{"formula": "hexagonal Yb4Mg3H14", "sg": "#189", "case": "electron transport", "xc": "HSE06 + SOC", "thermopower at 600 K for a doping level of 1e+18 cm⁻³ [μV K⁻¹]": -681, "thermopower at 600 K for a doping level of 1e+19 cm⁻³ [μV K⁻¹]": -482, "thermopower at 600 K for a doping level of 1e+20 cm⁻³ [μV K⁻¹]": -286, "thermopower at 600 K for a doping level of 1e+21 cm⁻³ [μV K⁻¹]": -106}
{"formula": "tetragonal NbSiAs", "sg": "#129", "case": "electron transport", "xc": "r²SCAN + SOC", "remark": "The undoped crystal's own electrons and holes change the coefficient by 10 μV/K or more up to 10²¹ per cm³ at 300 K, up to 10²¹ at 600 K and up to 10²¹ at 900 K, and the second set's often at heavier doping and lower temperature too. Those values, of which some even have their sign reversed, hang on the overlap, and on giving electrons and holes the same relaxation time. r2SCAN can close a real gap. HSE06 gives these bands no gap", "thermopower at 600 K for a doping level of 1e+18 cm⁻³ [μV K⁻¹]": -6, "thermopower at 600 K for a doping level of 1e+19 cm⁻³ [μV K⁻¹]": -6, "thermopower at 600 K for a doping level of 1e+20 cm⁻³ [μV K⁻¹]": -9, "thermopower at 600 K for a doping level of 1e+21 cm⁻³ [μV K⁻¹]": -33}
{"formula": "tetragonal Be5Te3Se2", "sg": "#119", "case": "electron transport", "xc": "HSE06 + SOC", "thermopower at 600 K for a doping level of 1e+18 cm⁻³ [μV K⁻¹]": -540, "thermopower at 600 K for a doping level of 1e+19 cm⁻³ [μV K⁻¹]": -344, "thermopower at 600 K for a doping level of 1e+20 cm⁻³ [μV K⁻¹]": -168, "thermopower at 600 K for a doping level of 1e+21 cm⁻³ [μV K⁻¹]": -57}
{"formula": "monoclinic Y5ScN6", "sg": "#12", "case": "electron transport", "xc": "r²SCAN + SOC", "remark": "The undoped crystal's own electrons and holes change the coefficient by 10 μV/K or more up to 10¹⁸ per cm³ at 600 K and up to 10¹⁹ at 900 K, and the second set's often at heavier doping and lower temperature too. Those values hang on the gap, and on giving electrons and holes the same relaxation time. r2SCAN usually makes a gap too narrow. HSE06 gives these bands a gap of 1.05 eV", "thermopower at 600 K for a doping level of 1e+18 cm⁻³ [μV K⁻¹]": -470, "thermopower at 600 K for a doping level of 1e+19 cm⁻³ [μV K⁻¹]": -334, "thermopower at 600 K for a doping level of 1e+20 cm⁻³ [μV K⁻¹]": -154, "thermopower at 600 K for a doping level of 1e+21 cm⁻³ [μV K⁻¹]": -43}
{"formula": "orthorhombic Tb3WB7", "sg": "#63", "case": "electron transport", "xc": "HSE06", "thermopower at 600 K for a doping level of 1e+18 cm⁻³ [μV K⁻¹]": -9, "thermopower at 600 K for a doping level of 1e+19 cm⁻³ [μV K⁻¹]": -10, "thermopower at 600 K for a doping level of 1e+20 cm⁻³ [μV K⁻¹]": -17, "thermopower at 600 K for a doping level of 1e+21 cm⁻³ [μV K⁻¹]": -46}
{"formula": "monoclinic Ca2Bi2O5", "sg": "#14", "case": "valence-band holes", "xc": "r²SCAN + SOC", "thermopower at 600 K for a doping level of 1e+18 cm⁻³ [μV K⁻¹]": 661, "thermopower at 600 K for a doping level of 1e+19 cm⁻³ [μV K⁻¹]": 464, "thermopower at 600 K for a doping level of 1e+20 cm⁻³ [μV K⁻¹]": 271, "thermopower at 600 K for a doping level of 1e+21 cm⁻³ [μV K⁻¹]": 99}
{"formula": "beta-calcium tetraborate", "case": "electron transport", "xc": "r²SCAN + SOC", "thermopower at 600 K for a doping level of 1e+18 cm⁻³ [μV K⁻¹]": -691, "thermopower at 600 K for a doping level of 1e+19 cm⁻³ [μV K⁻¹]": -493, "thermopower at 600 K for a doping level of 1e+20 cm⁻³ [μV K⁻¹]": -298, "thermopower at 600 K for a doping level of 1e+21 cm⁻³ [μV K⁻¹]": -125}
{"formula": "TlPrTe2", "sg": "R-3m", "case": "electrons", "xc": "HSE06", "thermopower at 600 K for a doping level of 1e+18 cm⁻³ [μV K⁻¹]": -660, "thermopower at 600 K for a doping level of 1e+19 cm⁻³ [μV K⁻¹]": -462, "thermopower at 600 K for a doping level of 1e+20 cm⁻³ [μV K⁻¹]": -268, "thermopower at 600 K for a doping level of 1e+21 cm⁻³ [μV K⁻¹]": -98}
{"formula": "cubic Li4(BH4)(NH2)3", "sg": "#199", "case": "electron transport", "xc": "r²SCAN + SOC", "thermopower at 600 K for a doping level of 1e+18 cm⁻³ [μV K⁻¹]": -523, "thermopower at 600 K for a doping level of 1e+19 cm⁻³ [μV K⁻¹]": -327, "thermopower at 600 K for a doping level of 1e+20 cm⁻³ [μV K⁻¹]": -147, "thermopower at 600 K for a doping level of 1e+21 cm⁻³ [μV K⁻¹]": -27}
{"formula": "monoclinic Cu2Ga2Te3Se", "sg": "#5", "case": "valence-band holes", "xc": "r²SCAN + SOC", "remark": "The undoped crystal's own electrons and holes change the coefficient by 10 μV/K or more up to 10¹⁹ per cm³ at 900 K, and the second set's often at heavier doping and lower temperature too. Those values hang on the gap, and on giving electrons and holes the same relaxation time. r2SCAN usually makes a gap too narrow. HSE06 gives these bands a gap of 1.19 eV", "thermopower at 600 K for a doping level of 1e+18 cm⁻³ [μV K⁻¹]": 546, "thermopower at 600 K for a doping level of 1e+19 cm⁻³ [μV K⁻¹]": 359, "thermopower at 600 K for a doping level of 1e+20 cm⁻³ [μV K⁻¹]": 183, "thermopower at 600 K for a doping level of 1e+21 cm⁻³ [μV K⁻¹]": 78}
{"formula": "tetragonal niobium phosphide", "sg": "#109", "case": "electron transport", "xc": "r²SCAN + SOC", "remark": "The undoped crystal's own electrons and holes change the coefficient by 10 μV/K or more up to 10²⁰ per cm³ at 300 K, up to 10²¹ at 600 K and up to 10²¹ at 900 K, and the second set's often at heavier doping and lower temperature too. Those values hang on the overlap, and on giving electrons and holes the same relaxation time. r2SCAN can close a real gap. HSE06 gives these bands no gap", "thermopower at 600 K for a doping level of 1e+18 cm⁻³ [μV K⁻¹]": -14, "thermopower at 600 K for a doping level of 1e+19 cm⁻³ [μV K⁻¹]": -17, "thermopower at 600 K for a doping level of 1e+20 cm⁻³ [μV K⁻¹]": -42, "thermopower at 600 K for a doping level of 1e+21 cm⁻³ [μV K⁻¹]": -79}
{"formula": "tetragonal BaCu2O2", "sg": "#141", "case": "electron transport", "xc": "r²SCAN + SOC", "thermopower at 600 K for a doping level of 1e+18 cm⁻³ [μV K⁻¹]": -469, "thermopower at 600 K for a doping level of 1e+19 cm⁻³ [μV K⁻¹]": -275, "thermopower at 600 K for a doping level of 1e+20 cm⁻³ [μV K⁻¹]": -108}